We ran r2SCAN on trigonal BaAlBO$_{4}$ (space group P31c) and found that its net magnetization is 0.00 μB per atom. We ran r2SCAN+rVV10 on trigonal GaHfS$_{3}$ (space group P3m1) and found that its net magnetization is 0.00 μB per atom.